Calculated properties

Task: estimate the MACE-MPA-0 (machine-learned potential) result for FePtNi$_{2}$ (Pmmm, no. 47) (under biaxial strain of -0.8% in the (001) plane).
Answer: energy relative to the unstrained structure 1.690 meV per atom and average in-plane stress (tensile positive) -2.693 GPa

Task: estimate the PBEsol result for GeSiCSn (Pmn2$_{1}$, no. 31) (uniaxial strain ∥ [100]: -1.5%) (remark: doubtful).
Answer: energy relative to the unstrained structure 2.684 meV per atom